Computed values

With r²SCAN+D3(BJ), we obtain for a V_Ag (q = 0) center in CsAgAu2Se2 (cesium silver gold selenide) [C2/m] (calculated in a cell of 36 atoms) (remark: doubtful: the moment doesn't fit the electron count, so bands are partly filled on this k-mesh) a net spin moment of the cell of 0.670 μB and a largest spin moment on one atom of 0.113 μB.